Computed values

monoclinic Ba2LaTaO6 in C2/m, +1% (001) biaxial strain
functional: PET-OMAD-S (machine-learned potential)
mean atomic volume: 16.3 Å^3/atom